Calculated properties

[AM05] ThPtSn [F-43m]: bulk modulus B = 120 GPa
[vdW-DF] L10 CoPd, biaxial ε_∥ = +2%, (001) plane: calculated band gap = 0.00 eV [experiment: unstrained Pd0.5Co0.5 (alloy): band gap = 0 eV (metallic, no gap)]
[PBE+D3(BJ)] CaMgCl4 [C2/m], +2% uniaxial strain along [010], other dimensions held: average nearest-neighbor distance = 2.559 Å, shortest center-to-vertex distance in the Cl coordination polyhedron = 2.490 Å, distance from chlorine to the furthest atom in its first coordination sphere = 2.737 Å
[LDA] WSSe, sheet (remark: doubtful): IP = 5.33 eV
[MACE-MPA-0 (machine-learned potential)] C4MoSi3 [No. 8], uniaxial strain ∥ [001]: -1%: volume = 11.0 Å³/atom
[MACE-MPA-0 (machine-learned potential)] Mn-Co-Ga-Pb compound Mn2Co4GaPb [No. 166]: formation energy from the elements = 0.01 eV atom⁻¹
[r2SCAN] Ag-In compound Ag2In3 [No. 12] (remark: doubtful: the k-mesh, or the interpolation on it, may be too coarse): density of states within about 0.2 eV of the Fermi energy = 0.335 states/eV per atom
[PBEsol] ordered In0.75Ga0.25As0.25Sb0.75 [No. 25], uniaxial strain ∥ [010]: +0.8%: strain energy = 0.283 meV atom⁻¹, uniaxial stress σ (positive in tension) = 0.386 GPa
[PBEsol] ordered Al0.8Ga0.2N [No. 166]: calculated band gap = 3.18 eV
[PBE] ordered Ge0.75Si0.25O2 [No. 10]: volume = 9.3 Å³/atom
[PBEsol] Fe2S3 [R-3c], -3% uniaxial strain along [0001]: volume = 13.0 Å³/atom
[PBE] CGe2Sn3 [No. 156]: mass per unit volume = 5.620 g/cm^3, average nearest-neighbor distance = 2.452 Å, unit-cell edge length a = 4.129 Å, lattice constant c = 10.28 Å, avg. 1NN shell distance (Sn site) = 2.527 Å
[SevenNet-0 (machine-learned potential)] In3PSb2 [I4/mmm], +1.6% uniaxial strain along [100]: strain energy = 0.669 meV atom⁻¹, uniaxial stress σ (positive in tension) = 0.509 GPa
[PBEsol] lead cadmium tin sulfide (PbCdSn2S4) [No. 12], under biaxial strain of -2.25% in the (100) plane, other dimensions fixed: average nearest-neighbor distance = 2.744 Å, shortest center-to-vertex distance in the Cd coordination polyhedron = 2.712 Å, distance from cadmium to the furthest atom in its first coordination sphere = 2.730 Å
[PBEsol] AsIrPPb [No. 156]: density of states within about 0.2 eV of the Fermi energy = 0.470 states/eV per atom, Fermi velocity averaged over the Fermi surface = 6.050 10⁵ m/s
[PBE] B2Nb2O7S [No. 8], biaxial ε_∥ = -2%, (010) plane: volume = 10.2 Å³/atom
[rVV10] molybdenum hafnium sulfide (MoHfS4) [No. 187]: frequency of the lowest Γ-point optical mode (negative values denote imaginary frequencies) = 22.00 cm^-1
[SevenNet-l3i5 (machine-learned potential)] copper zinc lead oxide (Cu2ZnPbO4) [No. 164]: c11 = 72.81 GPa, c12 = 67.63 GPa, c13 = 65.97 GPa, c33 = 237.2 GPa, c44 = 9.18 GPa
[PBEsol] Au-Ag-Pd-In compound AuAg2PdIn [No. 160], biaxial ε_∥ = -1.2%, (0001) plane: density of states within about 0.2 eV of the Fermi energy = 0.308 states/eV per atom, strain energy = 2.098 meV atom⁻¹, mean in-plane stress σ_∥ (positive = tensile) = -1.831 GPa
[PBE] zirconium titanium nitride (ZrTi2N3) [No. 71] (remark: doubtful: it includes the strain energy of another functional's geometry): formation energy from the elements = -1.67 eV atom⁻¹
[PBEsol] ordered Ga0.5Al0.5P0.5Sb0.5 [No. 156]: volume = 24.4 Å³/atom
[PBE] B1-MoN [Fm-3m]: density of states within about 0.2 eV of the Fermi energy = 0.878 states/eV per atom, Fermi velocity averaged over the Fermi surface = 5.800 10⁵ m/s, ΔE relative to P63mc = 407.0 meV atom⁻¹
[PBE] chromium nickel telluride (CrNiTe2) [No. 160]: volume = 26.1 Å³/atom
[r2SCAN] Ti-W compound TiW [No. 166]: density of states within about 0.2 eV of the Fermi energy = 1.387 states/eV per atom, Fermi velocity averaged over the Fermi surface = 3.919 10⁵ m/s, ΔE relative to R3 = 219.4 meV atom⁻¹